Be3Se4Zn [Pmn2_1, no. 31] by r²SCAN+rVV10 -> hole mass in the lightest direction 0.48 mₑ, hole mass in the heaviest direction 1.27 mₑ, distance from the holes' edge to the other spin's 0.00 eV, holes' distance to the next band at their edge 0.05 eV
AsS3 [P321, no. 150] by r²SCAN+rVV10 -> hole mass in the lightest direction 0.58 mₑ, hole mass in the heaviest direction 2.00 mₑ, distance from the holes' edge to the other spin's 0.00 eV, holes' distance to the next band at their edge 1.10 eV
As2S9 [C2221] by r²SCAN+rVV10 -> hole mass in the lightest direction 1.88 mₑ, hole mass in the heaviest direction 5.31 mₑ, distance from the holes' edge to the other spin's 0.00 eV, holes' distance to the next band at their edge 0.01 eV
gallium sesquisulfide (Ga2S3) [P2_1, no. 4] by r²SCAN+rVV10 -> hole mass in the lightest direction 1.13 mₑ, hole mass in the heaviest direction 45.79 mₑ, distance from the holes' edge to the other spin's 0.00 eV, holes' distance to the next band at their edge 0.24 eV
CsGaSe2-mC16 [C2/c] by r²SCAN+rVV10 -> hole mass in the lightest direction 1.25 mₑ, hole mass in the heaviest direction 9.07 mₑ, distance from the holes' edge to the other spin's 0.00 eV, holes' distance to the next band at their edge 0.22 eV
GeK2Se3 [P2_1/c, no. 14] by r²SCAN+rVV10 -> hole mass in the lightest direction 0.90 mₑ, hole mass in the heaviest direction 24.64 mₑ, distance from the holes' edge to the other spin's 0.00 eV, holes' distance to the next band at their edge 0.11 eV
AgLa3Se7Si [P6_3, no. 173] by r²SCAN+rVV10 -> hole mass in the lightest direction 1.19 mₑ, hole mass in the heaviest direction 3.65 mₑ, distance from the holes' edge to the other spin's 0.00 eV, holes' distance to the next band at their edge 0.19 eV
AcRbS2 [R-3m, no. 166] by r²SCAN+rVV10 -> hole mass in the lightest direction 1.99 mₑ, hole mass in the heaviest direction 4.94 mₑ, distance from the holes' edge to the other spin's 0.00 eV, holes' distance to the next band at their edge 0.00 eV
Mg2O3Zn [Immm, no. 71] by DFT (r2SCAN) -> hole mass in the lightest direction 0.87 mₑ, hole mass in the heaviest direction 9.11 mₑ, distance from the holes' edge to the other spin's 0.00 eV, holes' distance to the next band at their edge 0.67 eV
BeGa2Se4 [I-4, no. 82] by r²SCAN+rVV10 -> hole mass in the lightest direction 0.57 mₑ, hole mass in the heaviest direction 0.75 mₑ, distance from the holes' edge to the other spin's 0.00 eV, holes' distance to the next band at their edge 0.00 eV
AgSe7SiY3 [R3, no. 146] by r²SCAN+rVV10 -> hole mass in the lightest direction 1.14 mₑ, hole mass in the heaviest direction 1.27 mₑ, distance from the holes' edge to the other spin's 0.00 eV, holes' distance to the next band at their edge 0.48 eV
lithium aluminum disulfide (LiAlS2) [R-3m, no. 166] by r²SCAN+rVV10 -> hole mass in the lightest direction 0.63 mₑ, hole mass in the heaviest direction 4.26 mₑ, distance from the holes' edge to the other spin's 0.00 eV, holes' distance to the next band at their edge 0.56 eV
Zn6Ni23FeO30 [Cm] by r²SCAN+U (remark: or more) -> hole mass in the lightest direction 50.00 mₑ, hole mass in the heaviest direction 50 mₑ